1. Sc-doped stepped Rh(211) (one dopant atom on the Rh site 2.2 Å below the surface): rev-vdW-DF2 signed vertical distance of Sc above the clean slab's top atoms -2.17 Å, off-center displacement of Sc 0.07 Å, Sc–Rh NN distance 2.60 Å, atoms-in-molecules (AIM) charge of scandium 1.44 e, maximum host-atom displacement Δr<sub>max</sub> 0.06 Å
2. single Sc-for-Ru substitution in the terminating Al/Ru plane of RuAl(110): rev-vdW-DF2 signed vertical distance of Sc above the clean slab's top atoms 0.38 Å, off-center displacement of Sc 0.40 Å, Sc–Al NN distance 2.77 Å, Sc–Ru NN distance 2.91 Å, atoms-in-molecules (AIM) charge of scandium 1.29 e, maximum host-atom displacement Δr<sub>max</sub> 0.22 Å